When polar orthorhombic (Pca2_1) Hf₀.₅Zr₀.₅O₂, Mg on 3.12% of cation sites, compensating O vacancies on 1.56% of O sites, uncompensated O vacancies on 1.56% of O sites (stress-free, Zr₁₆Hf₁₅MgO₆₂ SQS supercell, one configuration) is calculated with r2SCAN+rVV10, the effective number of nearest neighbors of Mg is 5.6, the average length of bonds to Mg is 2.121 angstrom, the effective number of nearest neighbors of Hf is 6.7, the average length of bonds to Hf is 2.126 angstrom, the effective number of nearest neighbors of Zr is 6.4 and the average length of bonds to Zr is 2.142 angstrom.
When the P21/c monoclinic phase of ZrO₂ with Mg dopants on 6.25% of cation sites and Mo co-dopants on 6.25% (stress-free, Zr₂₈Mg₂Mo₂O₆₄ SQS supercell, one configuration) is calculated with r2SCAN+rVV10, the effective number of nearest neighbors of Mg is 5.6, the average length of bonds to Mg is 2.113 angstrom, the effective number of nearest neighbors of Zr is 6.6, the average length of bonds to Zr is 2.136 angstrom, the effective number of nearest neighbors of Mo is 6.1 and the average length of bonds to Mo is 1.960 angstrom.